Simulation summary

Compound & Space group & Case & Method & Result \\
\hline
Ge1 O4 Sn1 & P2/c & -3.6% (100) biaxial strain, out-of-plane dimension fixed & r²SCAN & average distance from each atom to its closest neighbor 1.856 Å; shortest O–neighbor distance in the first coordination shell 1.808 Å; d$_{max}$ from O to its first coordination shell 2.086 Å \\
Mg1 S1 Te5 Zn5 & P3m1 & lattice fixed to that of CdZn$_{5}$STe$_{5}$ & r²SCAN & incompressibility 48 GPa \\